compound & case & theory & remark & isotropic part of the ¹¹⁵In hyperfine interaction [MHz] & b(¹¹⁵In) (A∥ = a + 2b) [MHz] \\
\hline
c-In2O3 & Be_In center, charge +1, spin 1, on the In site with 6 O at a mean 2.19 Å, about C1 symmetry, nucleus: In with 6 O at 2.14 to 2.32 Å, 2.14 Å from the atom with the most spin & r2SCAN on HSE06 geometries & a lower, rearranged state exists; the isotropic part lacks core polarization & -64.3 & -1.46 \\
InP & In_P center, charge 0, spin 1, about C3v symmetry, nucleus: In with 4 In at 2.65 to 2.79 Å, part of the defect and with the most spin & r2SCAN on HSE06 geometries & the isotropic part lacks core polarization; in a test radical the isotropic part was over 25% off the all-electron value & -211 & -72.5 \\